Calculated properties

- Ba2SiSe4 (space group Ama2), B-on-Si substitution, 1 out of 4: HSE computed widest DOS gap near the Fermi level EF 2.568 eV, computed energy separation between the highest filled and lowest empty states 0.465 eV, net spin magnetisation per cell 1 μ_B, max. atomic spin moment ms 0.222 μ_B
- Cd3Zn3Se2Te4 (space group P3m1): r2SCANh computed widest DOS gap near the Fermi level EF 1.209 eV, computed energy separation between the highest filled and lowest empty states 1.209 eV
- Cs5Nb2S4Br9 (space group Immm), neutral H at an interstitial site, simulation box of 40 atoms: HSE computed widest DOS gap near the Fermi level EF 1.219 eV, computed energy separation between the highest filled and lowest empty states 1.144 eV, net spin magnetisation per cell 1 μ_B, max. atomic spin moment ms 0.450 μ_B
- In4Al3P6As (space group P1): GGA-PBEsol (remark: doubtful: it relaxed to a cell whose proportions differ from the given one's by over 8%) computed widest DOS gap near the Fermi level EF 1.122 eV, computed energy separation between the highest filled and lowest empty states 1.122 eV
- Ga6AlP5As2 (space group P1): AM05 computed widest DOS gap near the Fermi level EF 1.377 eV, computed energy separation between the highest filled and lowest empty states 1.377 eV
- Sr6CSeCl6 (space group P4/mmm): PBE0 computed widest DOS gap near the Fermi level EF 0.683 eV, computed energy separation between the highest filled and lowest empty states 0.683 eV
- LiSrBO3 (space group P2_1/c), Ga-on-B substitution, 1 out of 4: DD-PBE0 computed widest DOS gap near the Fermi level EF 7.050 eV, computed energy separation between the highest filled and lowest empty states 7.050 eV [observed: LiSrBO3 (P21/c): optical gap = 5.81 eV (powder, sol-gel phosphor host, Gd-doped samples studied, diffuse reflectance)]
- CsAgZrF6 (space group P312), neutral F self-interstitial, simulation box of 27 atoms: r2SCANh computed widest DOS gap near the Fermi level EF 3.495 eV, computed energy separation between the highest filled and lowest empty states 1.689 eV, net spin magnetisation per cell 1 μ_B, max. atomic spin moment ms 0.609 μ_B
- Na2MnTeO6 (space group R3), N-on-O substitution (3-fold site), 1 out of 24: GGA-PBEsol computed widest DOS gap near the Fermi level EF 0.854 eV, computed energy separation between the highest filled and lowest empty states 0.854 eV
- Rb2SeF4Br2 (space group I4/mmm), neutral Se self-interstitial, simulation box of 36 atoms: HSE (remark: doubtful) computed widest DOS gap near the Fermi level EF 2.688 eV, computed energy separation between the highest filled and lowest empty states 2.688 eV
- 6H-perovskite Ba3CaRu2O9, neutral Ni at an interstitial site, simulation box of 30 atoms: HISS (remark: not the ground state) computed widest DOS gap near the Fermi level EF 2.673 eV, computed energy separation between the highest filled and lowest empty states 2.673 eV, net spin magnetisation per cell 6 μ_B, max. atomic spin moment ms 1.759 μ_B
- AgNCO (space group P2_1/m), neutral missing O atom, simulation box of 32 atoms: evGW0@PBEsol computed widest DOS gap near the Fermi level EF 4.030 eV, computed energy separation between the highest filled and lowest empty states 4.030 eV